Calculations on AmCl2 [P21/c] with DFT (r2SCAN) (remark: doubtful) yield a lowest optical phonon frequency at Γ (imaginary shown as negative) of 45.43 cm-1.